{"formula": "an O vacancy near the interface of amorphous HfO2 on amorphous In2O3", "case": "0.5 Å into the amorphous In2O3 from interface 2, at a site bonded to 1 Hf + 2 In", "xc": "hybrid DFT (HSE06)", "remark": "one site in one model; one charge is only metastable; a nearby site is lower; a lower state of another sort isn't counted; not converged with the cell's size; a lower structure may be missing; this method missed its lab check; includes rebonding", "vertical transition level relative to the a-In2O3 valence band maximum, q = +1 → +2 [eV]": 1.23, "structural relaxation energy after vertical charging, q = +1 to q = +2 [eV]": 2.02, "ΔQ (+2/+1) [amu^½ Å]": 24.5}